Calculated properties

HSEsol run on hexagonal BaRu3Cu2 (space group P6/mmm) finished: compression modulus = 154 GPa
EAM (force field) run on tetragonal CoNiCu (space group I4mm) finished: compression modulus = 157 GPa
r²SCAN run on NiInSn (space group F-43m) finished: compression modulus = 96 GPa
PET-OMat-S (machine-learned potential) run on hexagonal Nb2RuCu3 (space group P63/mmc) finished: compression modulus = 183 GPa
LDA run on CaSn2S3 (space group P-3m1) finished: compression modulus = 66 GPa
SevenNet-0+D3(BJ) (machine-learned potential) run on rhombohedral CdInBiTe (space group R3m) finished: compression modulus = 39 GPa
MACE-MPA-0 (machine-learned potential) run on monoclinic Mn3Cu5 (space group P2/m) finished: compression modulus = 117 GPa
PBEsol run on tetragonal Mg5FeNi2O8 (space group P4/mmm) (remark: not the ground state) finished: compression modulus = 154 GPa
SOGGA run on GaB2NP2 (space group P3m1) finished: compression modulus = 171 GPa
MACE-MPA-0 (machine-learned potential) run on Rh3VAs4 (space group Pm) finished: compression modulus = 148 GPa
PET-OMat-S (machine-learned potential) run on orthorhombic Mg2ZnSb2 (space group Ibam) finished: compression modulus = 44 GPa
PBEsol run on cubic LiNbIrGa (space group F-43m) finished: compression modulus = 186 GPa
SevenNet-0 (machine-learned potential) run on orthorhombic MnFe8Ni3 (space group Pmmm) finished: compression modulus = 186 GPa
PBEsol run on tetragonal AgCdAsS4 (space group I-4) finished: compression modulus = 30 GPa
PBEsol run on NiAs-type NbS, NiAs-type before relaxation finished: compression modulus = 200 GPa
PBEsol run on tetragonal Ta4Cu (space group I4/m) finished: compression modulus = 197 GPa
PBEsol run on tetragonal Hg2SnSiP4 (space group I-4), in the Hg2GeSiP4 lattice finished: compression modulus = 100 GPa
PBEsol run on CsRbPtH4 (space group I-4m2) finished: compression modulus = 14 GPa
r²SCAN run on monoclinic Ga3Te2Se2 (space group C2/m) finished: compression modulus = 45 GPa
PBEsol run on tetragonal Ti3TaRu3Co (space group P4mm) finished: compression modulus = 224 GPa
PBEsol run on cubic CrCu3 (space group Pm-3m) (remark: not the ground state) finished: compression modulus = 145 GPa
r²SCAN run on monoclinic NbTa4Mo (space group C2/m), in the NbW4Mo lattice finished: compression modulus = 281 GPa
SevenNet-0 (machine-learned potential) run on hexagonal Y3Pt2Au3 (space group P-62m) finished: compression modulus = 91 GPa
MACE-MPA-0 (machine-learned potential) run on cubic Ge7C (space group P-43m) finished: compression modulus = 78 GPa
MACE-MPA-0 (machine-learned potential) run on rhombohedral AlB4NP4 (space group R3m) finished: compression modulus = 149 GPa
PET-OMat-S (machine-learned potential) run on rhombohedral BeMg4S5 (space group R3m) finished: compression modulus = 59 GPa
MACE-MPA-0 (machine-learned potential) run on Cd3Dy (space group Fm-3m) (remark: not the ground state) finished: compression modulus = 60 GPa
PET-OMAD-S (machine-learned potential) run on cubic Li2BeSi (space group F-43m) finished: compression modulus = 65 GPa
PBEsol run on trigonal W2Ru (space group P-3m1) finished: compression modulus = 314 GPa
SevenNet-0 (machine-learned potential) run on orthorhombic WNbRu4Co2 (space group Pmm2) finished: compression modulus = 241 GPa
PBEsol run on hexagonal ZrSe (space group P-62m) finished: compression modulus = 108 GPa
PBEsol run on BeCd6Se7 (space group R3) finished: compression modulus = 56 GPa